| Crystal | Space group | Method | Computed electronic band gap [eV] |
|---|---|---|---|
| YSb₃F₁₂ | Cm, monoclinic | r²SCAN+D3 | 5.23 |
| Ir₃TeBr₇ | Cm, monoclinic | G0W0 with spin-orbit coupling | 2.19 |